First-principles data

crystal, space group, theory, superconducting temperature at other mu star (0.10) [K], superconducting temperature at other mu star (0.16) [K]
Mg₂Cu, Fddd, r²SCAN, 0.00, 0.00
ScNiSi₃, Cmmm, r²SCAN, 1.6, 0.31
CuIn2, Fm-3m, r²SCAN, 0.11, 0.00
Y₃Mg₃PdGe₂, P6̄2m, r²SCAN, 0.00, 0.00
Y₂Au₃GaAl₄, P4̄m2, r²SCAN, 0.66, 0.12
Ti₂NbC, C2/m, r²SCAN, 5.2, 2.6
ordered Ta₀.₅Nb₀.₅C, P4/mmm, r²SCAN, 17, 11
ordered Sc₁.₅In₀.₅N, P6₃/mmc, r²SCAN, 0.00, 0.00
Ti₄N₃, Cmmm, r²SCAN, 2.9, 0.64
BaRhPdSn2, P4/nmm, r²SCAN, 0.16, 0.00
LaIr₂GeSi, I4mm, PBEsol with spin–orbit coupling, 0.00, 0.00
C15 TaCr₂, -, r²SCAN, 10, 5.8
Sr₂Sn₂AsP, P4mm, r²SCAN, 2.4, 1.1
Zr₆CoAs₂, P6̄2m, r²SCAN, 2.5, 0.82
Ta₄NbW, P4/mmm, PBEsol with spin–orbit coupling, 5.2, 2.6
La₈As₃SeS₄, R3̄m, r²SCAN, 0.00, 0.00
InTi₃Se₆, R3̄, r²SCAN, 0.26, 0.00
SrPd3Ag2, P6/mmm, r²SCAN, 0.00, 0.00
Zr₃Si₂, P4/mbm, r²SCAN, 1.1, 0.17
BaPd₃Ag₂, P6/mmm, r²SCAN, 0.00, 0.00
Y₂RhSi₃, P6₃/mmc, r²SCAN, 0.00, 0.00
Hf2Zn, I4/mmm, r²SCAN, 1.1, 0.28
MgRh₄Zn₂Ge, P4/mmm, r²SCAN, 0.00, 0.00
TaPt3, Pmmn, r²SCAN, 0.98, 0.20